Formula	Case	Method	Remark	Result
oxygen vacancy near the a-Al₂O₃/a-InGaZn₄O₇ interface	a-Al₂O₃ side, 3.9 Å from interface 2, site with 4 Al nearest neighbors, Fermi level at the valence band maximum of a-InGaZn₄O₇, O₂ molecule reference	HSE06	one site in one model; not checked against measurements	formation energy (q = +1) 2.78 eV; formation energy (q = 0) 6.32 eV
amorphous InZnO_x (In/Zn = 1/2)	O atom (bonded to 2 In and 2 Zn; 2.73 Å from the defect) at interstitial H (charge -1; as H on metal; nearest metals In at 1.9 Å, In at 1.9 Å, In at 3.1 Å, Zn at 3.1 Å and Zn at 3.2 Å)	r2SCAN	not checked against measurements; a learned potential made the glass; usually not the lowest form at this charge; without the cell's charged background, about 0.2 eV higher per unit of positive charge; with the core hole its sign may differ	O 1s binding energy shift in the initial-state approximation, relative to the O mean in the pristine film -0.29 eV; defect-induced initial-state shift in the O 1s binding energy of the same atom -0.02 eV